Li2O (space group Fm-3m), +0.8% biaxial strain in the (111) plane
functional: GW (G0W0 from PBE)
calculated smallest direct gap: 7.716 eV

Sr2ZrTiO6 (space group P4/mmm)
functional: HSEsol
calculated smallest direct gap: 3.647 eV